Calculated properties

* SrLiAuGeS2Se2 [P1]: HISS (remark: doubtful: the cell and its end members may not have kept one structure) mixing energy relative to SrLi2GeS2Se2 and SrAu2GeS2Se2 in the C2 structure 25.93 meV per atom